Simulation summary

[r2SCAN meta-GGA] monoclinic Zr5Os (C2/m, #12): ΔEf = -0.2 eV/atom
[HSE06 hybrid DFT] monoclinic Li3Zn2SbO6 (C2/m, #12): ΔEf = -1.8 eV/atom
[HSE06 hybrid DFT] rhombohedral Lu6WO12 (R-3, #148): ΔEf = -3.4 eV/atom
[HSE06 hybrid DFT] phenacite-type Zn2GeO4: ΔEf = -1.7 eV/atom
[r2SCAN+rVV10] elpasolite Cs2NaHoCl6: ΔEf = -2.5 eV/atom
[r2SCAN+rVV10] CuAu2SbTe4 (I-42m): ΔEf = 0.0 eV/atom
[r2SCAN meta-GGA] orthorhombic WMo2MnB4 (Imm2, #44): ΔEf = -0.5 eV/atom
[r2SCAN meta-GGA] orthorhombic Na2GeO3 (Cmc21, #36): ΔEf = -1.9 eV/atom